NbCo2Ge (space group Fm-3m)
functional: HSE06
magnetic moment: 0.75 μ_B/atom

tetragonal Y2MnIr4As3 (space group P-4m2, tetragonal)
functional: PBEsol
remark: not the ground state
magnetic moment: 0.18 μ_B/atom